According to r2SCAN+rVV10, a free-standing (-111) film of 5 cation layers cut from monoclinic (P21/c) HfO2 (at -1.5% biaxial strain, bare) (remark: not checked against measurements) has a longitudinal in-plane stress along the cell's 6.59 Å side in an equally strained bulk crystal (tension taken as positive) of -6.72 GPa, an in-plane stress perpendicular to the 6.59 Å cell edge in the bulk crystal at the same strain (tensile positive) of -7.86 GPa, a magnitude of the in-plane shear component of the bulk stress tensor at the same strain (x along the 6.59 Å cell vector) of 0.92 GPa, a tensile surface stress along the 6.59 Å in-plane lattice vector (compression negative) of 3.83 N/m, a surface stress σs perpendicular to the 6.59 Å cell vector (negative if compressive) of 2.48 N/m and a shear surface stress along the 6.59 Å cell edge (absolute value) of 0.13 N/m.